Relaxed structures from a DFT study of Hf on Al's site next to Si on Al's site in Al2O3 (R-3c)

They can include metastable forms, forms that only their symmetry keeps from distorting, and reference structures, such as a clean host or a free molecule. Many lattices were held, and may come from another functional. Learned potentials proposed many of the starting structures, and made any amorphous part.

A supercell with the defect (74 Al, 1 Hf, 114 O and 1 Si atoms, charge +1, net moment 1 μB), relaxed in HSE06:
190
Lattice="4.7596 10.9917 -4.3321 7.1393 -9.6178 -4.3321 -11.8989 -1.374 -4.3321" pbc="T T T"
Al 0.013 0.028 -11.112
Al 0.015 -2.792 -10.625
Al -2.35 1.412 -10.625
Al 2.382 1.372 -10.591
O -3.111 -5.351 -9.753
O -0.927 -4.144 -9.776
O 1.635 -2.865 -9.751
O -3.094 -2.782 -9.774
O -0.804 -1.286 -9.774
O -3.245 -0.05 -9.774
O 1.429 -0.016 -9.754
O 6.212 0.002 -9.752
O -0.708 1.273 -9.776
O -3.097 2.852 -9.752
O -0.922 4.128 -9.759
O 4.021 -1.262 -9.748
O 4.023 1.257 -9.746
O 1.651 2.856 -9.749
O -3.115 5.381 -9.748
Si -2.381 -1.373 -9.194
Al -4.773 -5.484 -8.908
Al 0.018 -5.512 -8.905
Al 2.375 -1.389 -8.908
Al 7.135 -1.369 -8.925
Al 4.76 2.742 -8.904
Al -4.745 2.754 -8.908
Al 0.004 2.775 -8.905
Al -2.403 6.872 -8.9
Al 9.518 0.001 -8.455
Al -4.758 -8.228 -8.435
Al -2.351 -4.203 -8.412
Al 2.398 -4.137 -8.433
Al -4.847 0.016 -8.412
Al 4.744 -0.003 -8.435
Al 0.055 0.069 -8.412
Al -2.377 4.148 -8.433
Al 2.387 4.117 -8.417
Al -4.769 8.245 -8.422
O -3.835 -9.605 -7.592
O -1.655 -8.365 -7.577
O -6.409 -8.348 -7.592
O -4.027 -6.751 -7.586
O 0.737 -6.778 -7.579
O -1.439 -5.55 -7.583
O -6.218 -5.49 -7.592
O 3.313 -5.496 -7.579
O 0.775 -4.286 -7.582
O -4.031 -4.225 -7.596
O 5.49 -4.224 -7.582
O -1.496 -2.874 -7.552
O -6.482 -2.649 -7.582
O 3.103 -2.637 -7.593
O 7.87 -2.622 -7.572
O -4.123 -1.389 -7.552
O 0.915 -1.376 -7.596
O 5.673 -1.373 -7.592
O 10.435 -1.378 -7.59
O -6.47 -0.1 -7.584
O 3.099 -0.109 -7.586
O 7.865 -0.104 -7.59
O -1.524 0.143 -7.552
O -4.026 1.483 -7.596
O 0.766 1.531 -7.584
O 5.475 1.484 -7.592
O 10.253 1.484 -7.589
O -6.216 2.742 -7.586
O 8.07 2.739 -7.572
O -1.436 2.817 -7.581
O 3.311 2.752 -7.576
O -4.029 4.009 -7.592
O 0.74 4.03 -7.579
O 5.496 4.004 -7.573
O -6.408 5.603 -7.592
O -1.657 5.62 -7.579
O 3.108 5.602 -7.574
O -3.848 6.87 -7.582
O 0.918 6.865 -7.567
O -6.425 8.13 -7.572
O -1.662 8.128 -7.573
O -4.043 9.726 -7.572
Al 9.534 -2.773 -6.779
Al 7.107 1.374 -6.779
Al -7.138 -6.857 -6.747
Al -2.38 -6.889 -6.731
Al 2.384 -6.869 -6.735
Al -4.887 -2.808 -6.718
Al 0.115 -2.825 -6.718
Al 4.747 -2.75 -6.747
Al -7.159 1.385 -6.731
Al 2.396 1.386 -6.731
Al -2.371 1.514 -6.718
Al -4.752 5.489 -6.747
Al -0.004 5.502 -6.735
Al 4.762 5.493 -6.742
Al -2.387 9.618 -6.742
Hf -2.381 -1.373 -6.493
Al 2.376 -9.613 -6.257
Al -4.751 -5.507 -6.261
Al 4.761 -5.496 -6.258
Al 2.384 -1.358 -6.261
Al 7.091 -1.365 -6.293
Al -9.525 2.748 -6.258
Al -4.777 2.747 -6.261
Al 4.759 2.753 -6.258
Al -2.381 6.875 -6.257
Al 2.377 6.868 -6.257
Al 7.135 6.869 -6.257
Al 0.005 -5.529 -6.248
Al -7.174 -1.362 -6.248
Al 0.025 2.772 -6.247
O 4.032 -9.729 -5.421
O 1.654 -8.138 -5.403
O 6.411 -8.129 -5.42
O -0.921 -6.885 -5.407
O 3.84 -6.87 -5.412
O -3.102 -5.618 -5.419
O 1.658 -5.622 -5.409
O 6.413 -5.599 -5.416
O -5.528 -4.037 -5.422
O -0.694 -4.042 -5.379
O 4.036 -4.011 -5.417
O -3.369 -2.829 -5.397
O 1.5 -2.767 -5.422
O -8.081 -2.746 -5.409
O 6.217 -2.731 -5.419
O -10.258 -1.484 -5.403
O -5.536 -1.5 -5.379
O -0.626 -1.5 -5.397
O 4.024 -1.486 -5.427
O -7.885 0.118 -5.407
O 1.655 0.125 -5.419
O 6.391 0.128 -5.444
O -3.148 0.21 -5.397
O -10.445 1.384 -5.413
O -5.697 1.374 -5.419
O -0.914 1.423 -5.379
O 3.839 1.379 -5.417
O -7.874 2.638 -5.417
O 1.662 2.648 -5.407
O 6.438 2.623 -5.422
O -3.115 2.685 -5.422
O -5.486 4.231 -5.427
O -0.72 4.25 -5.409
O 4.038 4.232 -5.413
O -3.305 5.504 -5.417
O 1.46 5.504 -5.403
O 6.221 5.49 -5.416
O -0.731 6.764 -5.412
O 4.03 6.756 -5.42
O 1.649 8.36 -5.421
O 6.405 8.354 -5.412
O 3.834 9.617 -5.421
Al 4.762 -8.242 -4.593
Al -2.371 -4.148 -4.559
Al 2.389 -4.14 -4.568
Al -9.528 0.003 -4.572
Al -4.789 0.006 -4.56
Al 0.017 0.023 -4.559
Al 4.733 -0.007 -4.573
Al -2.37 4.142 -4.568
Al 2.384 4.128 -4.572
Al 4.756 8.241 -4.593
Al 2.382 -6.875 -4.09
Al -4.774 -2.759 -4.075
Al 0.016 -2.752 -4.075
Al 4.735 -2.756 -4.101
Al -7.15 1.371 -4.085
Al -2.385 1.393 -4.075
Al 2.379 1.385 -4.085
Al 0.003 5.503 -4.09
Al 4.769 5.487 -4.103
O -1.653 -2.86 -3.259
O -4.033 -1.26 -3.259
O -1.458 0.002 -3.259
O 3.115 5.376 -3.261
O 3.113 -5.39 -3.25
O 0.93 -4.127 -3.241
O 3.1 -2.868 -3.247
O 0.734 -1.261 -3.235
O -6.224 0.003 -3.243
O 3.278 0.004 -3.247
O -4.036 1.269 -3.235
O 0.732 1.268 -3.242
O -1.652 2.872 -3.241
O 3.099 2.868 -3.244
O 0.923 4.135 -3.24
Al -2.381 -1.373 -2.426
Al 2.376 -1.378 -2.403
Al 0.001 2.754 -2.41
Al 0.002 0.001 -1.925
